Within PBE0-D3(BJ), the gas-phase reaction Al(NMe2)3 + NH3 → Al(NH2)(NMe2)2 + HNMe2 (remark: not checked against measurements; the saddle lies below the separated products; the reactants first form a complex; the barrier from the reactants' complex may be much higher) is found to have an activation enthalpy at 298 K (one step, from separated reactants) of -38.0 kJ/mol and an activation entropy at 298 K and 1 bar (one step, from separated reactants) of -140 J/(mol K).

Within ωB97M-V//PBE0-D3(BJ), the gas-phase reaction SiH3(NEtMe) → SiH3(NHMe) + C2H4 (remark: not checked against measurements) is found to have an activation enthalpy at 298 K (one step) of 286.8 kJ/mol, a Gibbs energy of activation at 298 K and 1 bar (one step) of 288 kJ/mol, a Gibbs energy of activation at 500 K and 1 bar (one step) of 289 kJ/mol and a Gibbs energy of activation at 700 K and 1 bar (one step) of 289 kJ/mol.

the gas-phase reaction Zr(N(CH3)2)3Cp → ZrH(N(CH3)2)2Cp + CH3NCH2 was studied in RPBE//PBE0-D3(BJ) (remark: the same calculation in ωB97M-V missed its lab check on main-group barriers), where its activation enthalpy at 298 K (one step) equals 187.6 kJ/mol.

the gas-phase reaction Zr(OiPr)4 + HF → ZrF(OiPr)3 + iPrOH was studied in ωB97M-V//PBE0-D3(BJ) (remark: not checked against measurements; the reactants first form a complex; the barrier from the reactants' complex may be much higher), where its activation enthalpy at 298 K (one step, from separated reactants) equals -47.0 kJ/mol, its Gibbs energy of activation at 298 K and 1 bar (one step, from separated reactants) equals 3 kJ/mol, its Gibbs energy of activation at 500 K and 1 bar (one step, from separated reactants) equals 37 kJ/mol and its Gibbs energy of activation at 700 K and 1 bar (one step, from separated reactants) equals 72 kJ/mol.